At the BLYP+D3(BJ) level, Au substituting for Sn in Ruddlesden-Popper Ba2SnO4 (I4/mmm) (1 in 5) (remark: doubtful: it includes the strain energy of another functional's geometry) shows an energy of substitution of 6.03 eV.